Computed values

1. BaMg$_2$CdGa (No. 107): rev-vdW-DF2 mean density of states in a window of roughly ±0.2 eV centred on E$_F$ 0.589 states/eV per atom
2. TiHfAu (P4/nmm): HISS+SOC mean density of states in a window of roughly ±0.2 eV centred on E$_F$ 0.499 states/eV per atom
3. MgPt$_5$P (No. 123): r2SCAN+SOC mean density of states in a window of roughly ±0.2 eV centred on E$_F$ 0.411 states/eV per atom
4. ScRhNiZn (No. 216): HISS mean density of states in a window of roughly ±0.2 eV centred on E$_F$ 0.378 states/eV per atom, mean magnitude of the group velocity on the Fermi surface 4.076 10⁵ m/s
5. Zn2Al (Fm-3m): vdW-DF3-opt2 mean density of states in a window of roughly ±0.2 eV centred on E$_F$ 0.334 states/eV per atom, mean magnitude of the group velocity on the Fermi surface 12.45 10⁵ m/s
6. MnGa (No. 198): AM05 mean density of states in a window of roughly ±0.2 eV centred on E$_F$ 0.912 states/eV per atom, spin polarisation near the Fermi level -26.07 %, largest on-site spin moment 2.123 Bohr magnetons
7. TaIrCo (No. 194): optB88-vdW mean density of states in a window of roughly ±0.2 eV centred on E$_F$ 0.775 states/eV per atom
8. TaSe2 (R-3m): rev-vdW-DF2 mean density of states in a window of roughly ±0.2 eV centred on E$_F$ 0.553 states/eV per atom, mean magnitude of the group velocity on the Fermi surface 4.869 10⁵ m/s
9. HgMn4S2Te3 (R3m), on the lattice of HgZn4S2Te3: optB86b-vdW mean density of states in a window of roughly ±0.2 eV centred on E$_F$ 0.583 states/eV per atom, spin polarisation near the Fermi level -41.32 %, largest on-site spin moment 4.237 Bohr magnetons
10. In$_2$Au$_3$Sb$_5$ (No. 160): HSE06 mean density of states in a window of roughly ±0.2 eV centred on E$_F$ 0.489 states/eV per atom
11. NbRuIrCo (Pmmm), -1.6% biaxial strain in the (001) plane: HSE03+SOC mean density of states in a window of roughly ±0.2 eV centred on E$_F$ 0.517 states/eV per atom, mean magnitude of the group velocity on the Fermi surface 5.406 10⁵ m/s, strain-induced change in total energy 11.83 meV/atom, mean biaxial stress (tension positive) -8.911 GPa
12. MgZr2C (R-3m): LDA (VWN) mean density of states in a window of roughly ±0.2 eV centred on E$_F$ 0.427 states/eV per atom, mean magnitude of the group velocity on the Fermi surface 3.394 10⁵ m/s
13. In$_3$Al$_2$NSb$_4$ (No. 160): PBEsol mean density of states in a window of roughly ±0.2 eV centred on E$_F$ 0.172 states/eV per atom, isotropic shear modulus μ (Hill approximation) 16.14 GPa, E$_{Hill}$ 43.79 GPa, elastic constant C$_{11}$ 66.91 GPa, elastic constant C$_{12}$ 43.05 GPa, elastic constant C$_{13}$ 35.19 GPa
14. LaYCuZn (No. 216): AM05 mean density of states in a window of roughly ±0.2 eV centred on E$_F$ 0.995 states/eV per atom, mean magnitude of the group velocity on the Fermi surface 3.202 10⁵ m/s
15. Hg4Cu (I4/mmm): BEEF-vdW (remark: doubtful: it relaxed to a cell whose proportions differ from the given one's by over 8%) mean density of states in a window of roughly ±0.2 eV centred on E$_F$ 0.316 states/eV per atom
16. TiPt$_2$Al (No. 225): PBEsol mean density of states in a window of roughly ±0.2 eV centred on E$_F$ 0.839 states/eV per atom, mean magnitude of the group velocity on the Fermi surface 3.937 10⁵ m/s